First-principles data

Within r²SCAN, HfAu6Zn5 (#10) is found to have a reflectance at 450 nm of 69 %, a reflectance at 550 nm of 67 %, a reflectance at 633 nm of 69 % and a reflectance at 650 nm of 70 %.